Simulation summary

At the r2SCAN+rVV10 with HSE06 band edges level, an As2Te3(001)/SrS2(100) junction shows a band offset VBM(As2Te3) − VBM(SrS2) of 0.405 eV and a band offset CBM(As2Te3) − CBM(SrS2) of -1.31 eV. According to r2SCAN+rVV10 with HSE06 band edges, a La4Ti3O12(10-14)/Cu2ZnSnS4(100) junction has a band offset VBM(La4Ti3O12) − VBM(Cu2ZnSnS4) of -1.71 eV and a band offset CBM(La4Ti3O12) − CBM(Cu2ZnSnS4) of 1.45 eV. According to r2SCAN+rVV10 with HSE06 band edges, R-3m LiRhO2(10-14) on I-42d CuGaSe2(101) has a band offset VBM(LiRhO2) − VBM(CuGaSe2) of -0.619 eV and a band offset CBM(LiRhO2) − CBM(CuGaSe2) of 1.40 eV. According to r2SCAN+rVV10 with HSE06 band edges, a CuGaSe2(101)/LaVO4(011) junction has a band offset VBM(CuGaSe2) − VBM(LaVO4) of 3.47 eV and a band offset CBM(CuGaSe2) − CBM(LaVO4) of -0.280 eV. At the r2SCAN+rVV10 with HSE06 band edges level, a La2Hf2O7(110)/trigonal Si3N4(10-10) junction shows a band offset VBM(La2Hf2O7) − VBM(Si3N4) of -1.49 eV and a band offset CBM(La2Hf2O7) − CBM(Si3N4) of -1.73 eV. At the r2SCAN+rVV10 with HSE06 band edges level, a BaTe(100)/TaON(100) junction shows a band offset VBM(BaTe) − VBM(TaON) of 1.89 eV and a band offset CBM(BaTe) − CBM(TaON) of 0.859 eV. At the r2SCAN+rVV10 with HSE06 band edges level, a SrIn2P2(10-12)/KMgF3(100) junction shows a band offset VBM(SrIn2P2) − VBM(KMgF3) of 7.06 eV and a band offset CBM(SrIn2P2) − CBM(KMgF3) of -1.74 eV. According to r2SCAN+rVV10 with HSE06 band edges, P21/m HfSe3(001) on P42/mnm MgF2(110) has a band offset VBM(HfSe3) − VBM(MgF2) of 5.78 eV and a band offset CBM(HfSe3) − CBM(MgF2) of -3.02 eV.